cubic BAs (F-43m) | DFT (PBEsol) | As–B interatomic distance (4 closest B neighbours) 2.07 Å | k$_{stretch}$(As–B) for the 4 nearest B atoms 8.4 eV/Å²
cubic BP, As$_{i}$ defect, defect charge of -1 | r2SCAN meta-GGA | distance between As and its nearest B neighbour 1.94 Å | k$_{stretch}$(As–B) for the nearest B 14.7 eV/Å² | separation of arsenic from its 2nd nearest neighbouring boron atom 1.99 Å | k$_{stretch}$(As–B) for the 2nd closest B atom to As 12.1 eV/Å² | distance between As and its nearest P neighbour 2.07 Å | k$_{stretch}$(As–P) for the nearest P 22.6 eV/Å²